Crystal  Space group  Case  Method  Remark  Result
initially clean buckled-dimer Si(100)-p(2×2) with 13.5 F atoms added per nm²  -  one impact of a neutral 25 eV H atom, projectile launched perpendicular to the surface, aimed to miss fluorine at height 1.0 Å by 0.72 Å and silicon at depth 0.2 Å by 1.81 Å, 0 K substrate, negative depths lie above the highest host atom  r2SCAN molecular dynamics  one trajectory, not a mean  projectile nearest-neighbour distance after 0.1 fs 2.85 Å; projectile nearest-neighbour distance after 1 fs 2.25 Å; projectile nearest-neighbour distance after 2 fs 1.66 Å; projectile nearest-neighbour distance after 2.9 fs 1.14 Å; projectile nearest-neighbour distance after 3.8 fs 0.78 Å; projectile nearest-neighbour distance after 4.8 fs 0.94 Å
alpha-Al2O3  R-3c  Ir_Al defect, charge +2, spin 1, about C1 symmetry, nucleus: Al with 6 O at 1.79 to 2.12 Å, 2.89 Å from the atom with the most spin  r2SCAN on HSE06 geometries  the isotropic part lacks core polarization  a_iso(²⁷Al) 5.39 MHz; b(²⁷Al) = (A∥ − A_iso)/2 1.04 MHz
Zr-doped wurtzite ZnO with Zr on 4.17% of cation sites and charge-compensating vacancies on 4.17% of cation sites  -  relaxed lattice parameters and positions (zero stress), one Zn44Zr2O48 SQS, no configurational averaging  HSE06 on r2SCAN+rVV10 geometries  this method missed its lab check  computed bandgap energy (counting any defect levels) 2.29 eV
Cu(P(CH3)3)(acac) adsorbed on Al/Cu-terminated θ-CuAl2(101)  -  acac: acetylacetonate  optB88-vdW//rev-vdW-DF2  the same calculation in rev-vdW-DF2 missed its lab check on binding energies; some starts fell apart, so it may be short-lived  harmonic ΔG_ads at 200 °C, 10 Pa -1.38 eV; harmonic ΔG_ads at 300 °C, 10 Pa -1.08 eV; harmonic ΔG_ads at 400 °C, 10 Pa -0.78 eV
SrTiO3 (perovskite, 8 f.u.) with Er-for-Ti substitution (×2) and O vacancy (×1)  -  lowest-energy configuration found, zero stress, space group P1, pseudocubic axes with a ≤ b ≤ c  r2SCAN+rVV10  not checked against measurements  lattice parameter along the a axis 3.976 Å; b-axis length 3.980 Å; lattice constant c 4.038 Å; V/f.u. 63.90 Å3; average bond angle at the anions bridging octahedra 162.1 °; largest departure of a unit-cell angle from 90° 0.2 °
oxygen vacancy in amorphous indium–lanthanum oxide (In:La atomic ratio 5:1)  -  -  HSE06 (relaxed in HSE06)  a learned potential made the glass; not checked against measurements; the RPA puts such levels lower in energy; some of its traps are shallow in r2SCAN, and may ionise in a larger cell; at some sites another trap is over 1 eV lower  σ of ε(+2/0) over sites, after any downhill hop at each charge 0.47 eV; std. dev. over sites of the (+2/0) charge-state transition level, both charges at a fixed site 0.49 eV
low-density a-InGaZnO4 model with ρ = 5.24 g·cm⁻³  -  O atom (bonded to 2 In and 1 Ga; to 3 In and 1 Ga without the defect; 2.87 Å from the defect) at an O vacancy with one H 3.9 Å away (charge -1; as H on metal; the missing O was bonded to 2 In and 1 Ga; the metals nearest to the vacant site are In at 1.6 Å, In at 2.0 Å, In at 2.9 Å, In at 3.5 Å and Ga at 3.5 Å)  LAK on r2SCAN geometries  such values missed their lab check; a learned potential made the glass; metals trap two of the electrons, and in HSE06 such forms are almost never as stable as charge +1  oxygen-17 quadrupolar coupling C_Q 4.08 MHz
H interstitial in the interfacial region of amorphous SiO2 on the (010) surface of β-Ga2O3  -  0.0 Å into the β-Ga2O3 from interface 2, bonded to 1 O at charge +1, bonded to 1 Ga at charge -1  r²SCAN  one site in one model; shallow levels aren't counted  stable charge across the gap of β-Ga2O3 1 e
amorphous Ta2O5 with 4.7 OH per nm²  -  C atom (in C9H24N3Zr; bonded to 2 H, N and C; one of 3 alike) of the adsorbed product of the step O-H* + Zr(NEtMe)4 → O-Zr(NEtMe)3* + HNEtMe, coverage 0.79 per nm²  HSE06 ΔSCF on r2SCAN+rVV10 geometries  its lab check passed, but had no case like this; one small patch, and a learned potential made the glass; the surface is metastable, as it has a lower form; the product may have lower forms  C 1s core-level binding energy (CLBE, from the surface's pre-adsorption vacuum level, aligned to one measured peak) 290.11 eV
wurtzite GaN  P63mc  Li on Ga's site next to P on N's site, charge -1, spin 1/2, about C3v symmetry, nucleus: N with 3 Ga at 1.89 to 1.90 Å and 1 Li at 1.96 Å, 3.1 Å from the atom with the most spin, mean of 3 alike  HSE  -  ¹⁴N HFC principal value Aii (lowest in magnitude) 7.74 MHz; ¹⁴N principal hyperfine coupling constant (middle by magnitude) 7.77 MHz; ¹⁴N HFC tensor principal value of greatest magnitude 20.8 MHz; core spin-polarisation contribution to the ¹⁴N Fermi contact term -4.22 MHz
Ia-3 phase of In2O3 with fluorine incorporated at 1.04% of its oxygen sites (4.8×10²⁰ dopants per cm³)  -  periodic dopants in charge state q = 0, undoped lattice parameters from r2SCAN, w/o SOC  r²SCAN  the same calculation in HSE06 missed its lab check  computed ΔEg (undoped host, same electron density, jellium background) -0.009 eV; optical band gap widening (undoped host, same electron concentration, jellium background) 0.846 eV; optical mass m_opt with the donors replaced by host atoms and jellium at the same free-electron count 0.329 m0; unscreened ħω_p (undoped host, same electron count, jellium background) 1.41 eV
rhombohedral perovskite LaAlO3  -  (N_O–Sr_La) defect complex, charge +2, C1 symmetry, atom: the defect's N, with 2 O, 1 Al, 1 La and 1 Sr as neighbours  r²SCAN  -  highest single-atom vibrational wavenumber with all other atoms frozen 736 1/cm; Einstein wavenumber along the intermediate principal axis (all other atoms fixed) 639 1/cm; ν̃_E (softest axis, all other atoms fixed) 529 1/cm
a single W adatom at an A step (with a square microfacet) of Cu(111)  -  -  r2SCAN+rVV10  the adatom is metastable, as it's lower once it enters or rearranges the surface  energy change for attachment to the step from the lower terrace, relative to the terrace site -1.110 eV
bare TiN(100)  -  ordered monolayer of the thiol C6H5F9S (R-SH → RS* + ½ H2, R = 1H,1H,2H,2H-perfluorohexyl), 3.74 molecules per nm², 2 per cell  optB88-vdW on rev-vdW-DF2 geometries  this kind of calculation missed its lab check; such changes were mostly too negative; noisy by about 0.05 eV  work-function modification Δϕ due to the coating 2.56 eV
ordered Hf0.5Zr0.5O2  Pc  (Mg_Hf–Y_Hf) defect complex, -1 charge state, polar o-phase, Hf and Zr ordered on alternate (001) planes  r²SCAN  such values missed their lab check  initial-state chemical shift of the oxygen 1s binding energy for one atom 2.9 Å from the centre of the defect, referenced to the perfect lattice 2.36 eV; O 1s binding energy shift from the defect-free crystal in the initial-state approximation, for one atom 3.1 Å from the defect centre (lower value of 2 site types at this distance) -0.37 eV; O 1s BE(defective) − BE(pristine), initial state only, single atom, higher-valued of 2 kinds of site at 3.1 Å from the defect centre -0.22 eV; initial-state chemical shift of the oxygen 1s binding energy for one atom 3.7 Å from the centre of the defect, referenced to the perfect lattice -0.09 eV; initial-state chemical shift of the oxygen 1s binding energy for one atom 3.8 Å from the centre of the defect, referenced to the perfect lattice -0.48 eV; O 1s binding energy shift from the defect-free crystal in the initial-state approximation, for one atom 3.9 Å from the defect centre (lower value of 2 site types at this distance) -0.43 eV
interfacial Si dangling bond (C₃ back-bonds) at nitrided SiO2 on polar 4H-SiC  -  0.7 Å into the 4H-SiC from interface 1, the Si face, (0001), of 4H-SiC against nitrided SiO2, total charge 0, reaction: Si-H + HCl → Si-Cl + H2  RPBE  one path at one site in one model; the products have a lower arrangement; not checked against measurements  activation energy for the reverse reaction, Ea,r 1.09 eV; reaction energy, ΔE -0.12 eV
reaction Mo(CH2CHCH2)Cp(CO)2* → Mo(CH2CHCH2)(CO)2* + (Cp)* on Mo(321) precovered with 1.8 (Cp) per nm²  -  slab area 1.67 × 10⁻¹⁴ cm² per cell  harmonic transition-state theory on r2SCAN+rVV10//rev-vdW-DF2  the same calculation in rev-vdW-DF2 missed its lab check on clean surfaces' barriers; an adsorbate's ring lies on the surface, and has nearly left its metal; it may split as it lands; the barrier may be far too high, as the path may not begin at the reactant's lowest pose; a lower path, on which other bonds change too, may exist; only an estimate, as no saddle converged; may be too fast, as any rise to the separated fragments isn't counted  200 °C forward rate constant, log10(k/s⁻¹) -40.8; 300 °C forward rate constant, log10(k/s⁻¹) -31.0; 400 °C forward rate constant, log10(k/s⁻¹) -24.0
2H-MoS2  P63/mmc  Cl on S's site next to N on S's site, 2H polytype, at the measured lattice, charge 0, C3v symmetry, local vibrational mode: the highest of 3, 2-fold degenerate  GGA-PBEsol  -  ν_harm 588 1/cm
NaCl-type ZnO with Al on 12.5% of cation sites, compensated by 6.25% cation-site vacancies  -  relaxed lattice parameters and positions (zero stress), one Zn39Al6O48 SQS, no configurational averaging  r2SCAN+rVV10  -  volume per cation 18.74 Å3
ordered In0.75Al0.25As  P-43m  Pt_i defect, ordered phase of the alloy  DD-RSH-CAM  a lower state may be missing; this method missed its lab check on levels  ZPL position for electron capture by a center of charge +1 0.86 eV; reorganization energy for electron capture by the q = +1 defect 0.29 eV; average phonon energy for electron capture in charge state +1 18 meV; lower bound on the Huang–Rhys factor S for electron capture in charge state +1 16.4; classical ΔEb for nonradiative electron capture at charge +1 0.28 eV; Eem (radiative e⁻ capture, initial charge +1) 0.57 eV
AlN  -  (Ca_Al–H_i) defect complex, N↑ − N↓ equivalent to 0 μB at q = 0 and 1 μB at q = -1, higher-lying local minimum at q = -1  r²SCAN  one charge is never the lowest (negative U); one vibration describes it poorly; from an extrapolated curve; such values missed their lab check  Huang-Rhys parameter for charge state -1, from the relaxed geometry of charge state 0 25
SiF3N(CH3)2 on Si-terminated C54-TiSi2(111)  -  -  detailed balance with unit sticking on r2SCAN+rVV10//rev-vdW-DF2  the same calculation in rev-vdW-DF2 missed its lab check on binding energies  log10(k_des/s⁻¹) at 400 °C 12.8
monoclinic HfO2  P21/c  (C_O–Sr_Hf) defect complex, lowest formation energy configuration for each q  HSE  the pair may not be bound; the supercell may bias an open shell's anisotropy; its two charges lie on unlike sites or axes; not checked against measurements  (-2/-3) charge transition level above the VBM at -1.5% hydrostatic volume change 4.067 eV; (-2/-3) charge transition level above the VBM at +1.5% hydrostatic volume change 3.917 eV; thermodynamic transition level ε(-2/-3) relative to the valence band maximum under -2% biaxial strain in the (001) plane 4.270 eV; thermodynamic transition level ε(-2/-3) relative to the valence band maximum, uniaxial stress along [100] giving -1% strain 4.100 eV; thermodynamic transition level ε(-2/-3) relative to the valence band maximum, uniaxial stress along [100] giving +1% strain 3.853 eV
reaction Ru(Me-amd)(CO)* → Ru(Me-amd)* + CO* on Al/Ru-terminated RuAl(110)  -  Me-amd: N,N'-dimethylacetamidinate  r2SCAN+rVV10//rev-vdW-DF2  this method puts whole depositions too far uphill; the slab's lower magnetic state isn't used  surface reaction energy ΔE, each adsorbate in its own cell -0.06 eV